{"compound": "double perovskite ReBa₂LiO₆", "method": "MACE-MPA-0+D3(BJ) (machine-learned potential)", "heat of formation [eV atom⁻¹]": -2.56}
{"compound": "InAuNiSn", "space_group": "P3m1", "method": "WC", "heat of formation [eV atom⁻¹]": -0.12}
{"compound": "HfSiC2", "space_group": "P63mc", "method": "PET-OMAD-S (machine-learned potential)", "heat of formation [eV atom⁻¹]": -0.03}
{"compound": "HgPb₄S₅", "space_group": "I4, No. 79", "method": "optB86b-vdW", "remark": "doubtful: it includes the strain energy of another functional's geometry", "heat of formation [eV atom⁻¹]": -0.54}
{"compound": "NaCsH₄N₂", "space_group": "Pm, No. 6", "method": "RPA@r2SCAN", "remark": "doubtful: it includes the strain energy of another functional's geometry", "heat of formation [eV atom⁻¹]": -0.31}
{"compound": "Mn₂HfO₆", "space_group": "P3̄1m, No. 162", "method": "hybrid DFT (HSE06)", "remark": "not the ground state", "heat of formation [eV atom⁻¹]": -2.31}
{"compound": "CuAlS2", "space_group": "P-4m2", "method": "DFT (r2SCAN)", "heat of formation [eV atom⁻¹]": -0.98}
{"compound": "Pt₃S₂Se₄", "space_group": "P3̄m1, No. 164", "method": "DFT (r2SCAN)", "remark": "doubtful: it includes the strain energy of another functional's geometry", "heat of formation [eV atom⁻¹]": -0.44}
{"compound": "AuSr₂N", "space_group": "R3̄m, No. 166", "method": "DFT-LDA", "remark": "doubtful: it includes the strain energy of another functional's geometry", "heat of formation [eV atom⁻¹]": -0.73}
{"compound": "BaCaW2O8", "space_group": "I-4m2", "method": "DFT (PBEsol)", "heat of formation [eV atom⁻¹]": -2.62}
{"compound": "ordered Zn₀.₂₅Cd₀.₇₅O₂", "space_group": "R3̄, No. 148", "method": "MACE-MPA-0 (machine-learned potential)", "heat of formation [eV atom⁻¹]": -0.74}
{"compound": "SnNiAgSc", "space_group": "F4̄3m, No. 216", "method": "DFT (PBEsol)", "heat of formation [eV atom⁻¹]": -0.42}
{"compound": "CuRhIrTi", "space_group": "F4̄3m, No. 216", "method": "r2SCAN+SOC", "heat of formation [eV atom⁻¹]": -0.54}
{"compound": "MoZr₄HfN₆", "space_group": "P3m1, No. 156", "method": "DFT (PBEsol)", "heat of formation [eV atom⁻¹]": -1.58}
{"compound": "Cs2K2OBr2", "space_group": "I4/mmm", "method": "DFT (r2SCAN)", "heat of formation [eV atom⁻¹]": -1.74}
{"compound": "H₄ZnO₂Br₂", "space_group": "C2/m, No. 12", "method": "DFT (PBEsol)", "heat of formation [eV atom⁻¹]": -1.04, "experimental value": "H4ZnO2Br2 (phase not stated): formation enthalpy = -224 kcal/mol, or -1.079 eV/atom (298.15 K)"}